| compound | space group | case | theory | average electron effective mass [m₀] |
|---|---|---|---|---|
| Bi1 Br9 Cs3 Sb1 | No. 156 | +1.2% [1-100] uniaxial strain | PBE | 0.45 |
| Ga4 S2 Se1 Te1 | No. 156 | - | r²SCAN+D3(BJ) | 0.16 |